{"compound": "InYO3", "space_group": "P3m1", "method": "mBJ", "electron band mass [m₀]": 0.45}